tetragonal Li₂PCl₅ (space group I4/m, #87) / LDA / average volume per atom: 19.1 Å3/atom
KEuAu2Al2 (space group Cm) / PET-OMat-S (machine-learned potential) / average volume per atom: 24.3 Å3/atom